## Ni3O8 [R-3]
HSE06 hybrid DFT results
remark: not the ground state
average volume per atom: 9.7 Å^3/atom

## Al$_2$ZnAu$_3$ [P4/mmm]
HSE06 hybrid DFT results
minimum optical phonon frequency ω$_{min}$ at the Γ point (imaginary modes negative): 28.94 cm-1

## WMoVS$_4$ [Cm]
r2SCAN meta-GGA results
remark: not the ground state
density of states within about 0.4 eV of the Fermi energy: 0.348 states/eV per atom
spin polarization ratio near the Fermi energy: 26.74 %
highest zone-center phonon frequency of the computed cell: 415.0 cm-1
largest on-site spin moment: 2.272 μB
VMo$_2$S$_4$–VW$_2$S$_4$ mixing energy (C2/m endmembers as reference): -3.109 meV per atom

## ZnCdSSe [Cm], +1% biaxial strain in the (001) plane
BLYP+D3(BJ) results
energy difference ΔE with respect to the unstrained lattice: 0.869 meV per atom
mean biaxial stress (tension positive): 0.651 GPa

## Z-phase CrNbN, +3% [100]/[001] shear strain
r2SCAN meta-GGA results
density of states within about 0.2 eV of the Fermi energy: 0.366 states/eV per atom
energy difference ΔE with respect to the unstrained lattice: 4.120 meV per atom
shear stress: 3.941 GPa

## Zn$_5$MgS$_2$Se$_2$Te$_2$ [C2]
mBEEF results
remark: doubtful: it includes the strain energy of another functional's geometry
formation energy: -0.79 eV/atom

## In$_3$Ni$_3$Rh$_3$Sc$_2$Y [Imm2]
HSE06 hybrid DFT results
formation energy: -0.71 eV/atom

## Hg5Se3Te2 [Imm2]
DFT (PBEsol) results
minimum optical phonon frequency ω$_{min}$ at the Γ point (imaginary modes negative): 17.85 cm-1